crystal, symmetry, system, method, result
Ni2Ga2O5, P2, -, r2SCAN+U, cell volume per atom 9.9 A^3/atom
trigonal Pd₂Au₂MoTe₅, P312, -, r2SCAN+rVV10, theoretical density 9.31 g/cm³; energy above the convex hull of competing phases 123 meV per atom; cohesive energy Ec 3.65 eV/atom; Fermi-level density of states 0.43 per eV per atom
tetragonal CuAlSn₂O₆, P4₂/mnm, -, r2SCAN+rVV10, enthalpy of formation -1.81 eV/atom
orthorhombic YCoSi₂, Cmcm, -, r²SCAN, theoretical density 5.26 g/cm³; energy above the convex hull of competing phases -6 meV per atom; cohesive energy Ec 5.29 eV/atom; Fermi-level density of states 0.44 per eV per atom
tetragonal In₂AlAs₃, I-4m2, -, AFQMC on cohesion (against r2SCAN+rVV10), ΔE_coh (AFQMC − DFT) -0.11 eV/atom
monoclinic Y₂PtZrO₆, C2/m, -, r²SCAN, theoretical density 6.89 g/cm³; energy above the convex hull of competing phases 76 meV per atom; cohesive energy Ec 6.80 eV/atom
monoclinic magnesium metaborate, C2/c, -, r²SCAN, B0 166 GPa
triclinic Zn₇Be₅Si₆O₂₄, P1, -, HSE, cell volume per atom 10.7 A^3/atom
Co5Pd3, P4/mmm, -, r²SCAN, theoretical density 10.14 g/cm³; energy above the convex hull of competing phases 76 meV per atom; cohesive energy Ec 4.43 eV/atom; Fermi-level density of states 0.77 per eV per atom
orthorhombic HfMnSi, Pnma, (2 1 0) surface, r²SCAN, γ_surf 1.98 J m⁻²
tetragonal Zr₅Os₃C, P4/mmm, (0 0 1) surface, r²SCAN, γ_surf 2.07 J m⁻²
monoclinic MoSbO₄, Cc, -, r2SCAN+U, enthalpy of formation -1.78 eV/atom
Ti2SiS5, P1, -, r2SCAN+rVV10, energy above the convex hull of competing phases 67 meV per atom; cohesive energy Ec 5.01 eV/atom; Fermi-level density of states 0.30 per eV per atom
monoclinic AuGaZrO₄, Cm, -, r²SCAN, cell volume per atom 12.8 A^3/atom
monoclinic RbCeHgO₃, C2/m, -, r²SCAN, cell volume per atom 22.4 A^3/atom
cubic V₆FeSn, Pm-3, -, r²SCAN, maximum local magnetic moment 2.28 Bohr magnetons; magnetization 0.00 T; magnitude of the spin polarisation P at the Fermi energy 0.00 %; energy advantage of parallel spin alignment over the best alternative arrangement -6 meV per magnetic atom